First-principles data

PBE0-D3(BJ) on r²SCAN+rVV10 geometries predicts that the reaction Si-O + HCl → Si-Cl + H-O of one molecule with one Si-O bond in non-crystalline SiO<sub>2</sub> of normal mass density from a bond-switching simulation (single typical site: bond length 1.61 Å, Si under attack with 4 O neighbors, departing O with 2 Si neighbors and a bond angle of 146°) (remark: the glass is a bond-switching model) has a calculated gap of the cell at Γ (before the molecule comes) of 8.31 eV and a calculated gap of the cell at Γ (with the molecule beside it, before it reacts) of 7.59 eV. PBE0-D3(BJ) on r²SCAN+rVV10 geometries predicts that the reaction Ga-O + HCl → Ga-Cl + H-O of one molecule with one Ga-O bond in amorphous InGaZnO4 (at one 1.84 Å bond picked as typical, with the attacked Ga bonded to 4 O, and the leaving O to 2 Ga and 1 Zn at angles of 115° and 122° to the bond) (remark: a learned potential made the glass; the molecule falls apart with no barrier; the attacked bond doesn't fully break) has a calculated gap of the cell at Γ (in the product) of 3.38 eV. PBE0-D3(BJ) on r²SCAN+rVV10 geometries predicts that the reaction Se-Se + CH3OH → Se-OCH3 + H-Se of one molecule with one Se-Se bond in amorphous GeSe2 (at one 2.36 Å bond picked for a low transition state, with the attacked Se bonded to 1 Ge and 1 Se, and the leaving Se to 1 Se and 1 Ge at an angle of 101° to the bond) (remark: a learned potential made the glass; a higher saddle may lie on the way) has a calculated gap of the cell at Γ (at the transition state) of 2.30 eV. PBE0-D3(BJ) on r²SCAN+rVV10 geometries predicts that the reaction Si-O + NH3 → Si-NH2 + H-O of one molecule with one Si-O bond in a-La<sub>2</sub>Si<sub>2</sub>O<sub>7</sub> (attack on Si with 4 O ligands, at one bond of length 1.63 Å selected for a low TS, leaving O attached to 1 Si and 2 La at 100° and 130° relative to the bond) (remark: a learned potential made the glass) has a calculated gap of the cell at Γ (before the molecule comes) of 6.59 eV, a calculated gap of the cell at Γ (with the molecule beside it, before it reacts) of 6.79 eV and a calculated gap of the cell at Γ (in the product) of 6.80 eV. PBE0-D3(BJ) on r²SCAN+rVV10 geometries predicts that the reaction Hf-N + HCl → Hf-Cl + H-N of one molecule with one Hf-N bond in a-Hf<sub>2</sub>Si<sub>2</sub>O<sub>5</sub>N<sub>2</sub> (at one 2.55 Å bond picked as typical, with the attacked Hf bonded to 3 N and 3 O, and the leaving N to 2 Si and 2 Hf at angles of 94°, 97° and 132° to the bond) (remark: a learned potential made the glass) has a calculated gap of the cell at Γ (before the molecule comes) of 4.85 eV.